Computed values

solid Al(py)Br3, molecular solid crystallizing in P21/c, primitive cell containing 4 formula units | rev-vdW-DF2 | mean Al-Br bond length 2.305 Å | mean Al-N bond length 1.949 Å | shortest intermolecular Br-H contact 2.80 Å | shortest intermolecular Br-C contact 3.62 Å | shortest intermolecular Br-N contact 3.52 Å | shortest intermolecular Br-Al contact 4.27 Å